Relaxed structures from a DFT study of the reaction IrH(CO)4* → Ir(CO)4* + H* on Ir(111) precovered with 7.8 O per nm²

They can include metastable forms and reference structures, such as a clean host or a free molecule. Learned potentials proposed many of the starting structures, and made any amorphous part.

A slab (Ir96O8), relaxed in rev-vdW-DF2 with the first 64 atoms held:
104
Lattice="10.9144 0 0 -5.4572 9.4522 0 0 0 30" pbc="T T F"
Ir 1.364 0.788 6
Ir 4.093 0.788 6
Ir 6.822 0.788 6
Ir 9.55 0.788 6
Ir 0 3.151 6
Ir 2.729 3.151 6
Ir 5.457 3.151 6
Ir 8.186 3.151 6
Ir -1.364 5.514 6
Ir 1.364 5.514 6
Ir 4.093 5.514 6
Ir 6.822 5.514 6
Ir -2.729 7.877 6
Ir 0 7.877 6
Ir 2.729 7.877 6
Ir 5.457 7.877 6
Ir 0 0 8.228
Ir 2.729 0 8.228
Ir 5.457 0 8.228
Ir 8.186 0 8.228
Ir -1.364 2.363 8.228
Ir 1.364 2.363 8.228
Ir 4.093 2.363 8.228
Ir 6.822 2.363 8.228
Ir -2.729 4.726 8.228
Ir 0 4.726 8.228
Ir 2.729 4.726 8.228
Ir 5.457 4.726 8.228
Ir -4.093 7.089 8.228
Ir -1.364 7.089 8.228
Ir 1.364 7.089 8.228
Ir 4.093 7.089 8.228
Ir 0 1.575 10.456
Ir 2.729 1.575 10.456
Ir 5.457 1.575 10.456
Ir 8.186 1.575 10.456
Ir -1.364 3.938 10.456
Ir 1.364 3.938 10.456
Ir 4.093 3.938 10.456
Ir 6.822 3.938 10.456
Ir -2.729 6.301 10.456
Ir 0 6.301 10.456
Ir 2.729 6.301 10.456
Ir 5.457 6.301 10.456
Ir -4.093 8.664 10.456
Ir -1.364 8.664 10.456
Ir 1.364 8.664 10.456
Ir 4.093 8.664 10.456
Ir 1.364 0.788 12.684
Ir 4.093 0.788 12.684
Ir 6.822 0.788 12.684
Ir 9.55 0.788 12.684
Ir 0 3.151 12.684
Ir 2.729 3.151 12.684
Ir 5.457 3.151 12.684
Ir 8.186 3.151 12.684
Ir -1.364 5.514 12.684
Ir 1.364 5.514 12.684
Ir 4.093 5.514 12.684
Ir 6.822 5.514 12.684
Ir -2.729 7.877 12.684
Ir 0 7.877 12.684
Ir 2.729 7.877 12.684
Ir 5.457 7.877 12.684
Ir 2.731 0 14.862
Ir 8.181 0.002 14.864
Ir -1.367 2.38 14.902
Ir 1.356 2.365 14.915
Ir 4.098 2.382 14.893
Ir 6.846 2.373 14.905
Ir -2.715 4.731 14.933
Ir 0.002 4.726 14.864
Ir 2.721 4.724 14.915
Ir 5.465 4.719 14.86
Ir -1.363 7.078 14.923
Ir 1.365 7.078 14.928
Ir 4.096 7.09 14.935
Ir 6.82 7.07 14.93
Ir -0.001 9.431 14.899
Ir -5.457 9.451 14.924
Ir 2.785 1.595 17.058
Ir 5.476 1.567 17.056
Ir 8.14 1.599 17.138
Ir 4.117 3.849 17.126
Ir 6.825 3.832 17.144
Ir -4.063 8.714 17.108
Ir -1.315 8.745 17.131
Ir 1.299 8.717 17.135
Ir 0.066 1.518 17.176
Ir -1.378 3.896 17.2
Ir 1.406 3.866 17.195
Ir -2.718 6.321 17.22
Ir 0.002 6.342 17.194
Ir 2.745 6.29 17.195
Ir 5.476 6.295 17.18
Ir 4.156 8.672 17.175
O 9.503 0.817 18.426
O 4.131 5.394 18.434
O 6.799 5.391 18.426
O 1.376 5.482 18.422
O -2.7 8.035 18.445
O 2.684 7.968 18.396
O 0.031 3.076 18.453
O -1.345 5.515 18.46
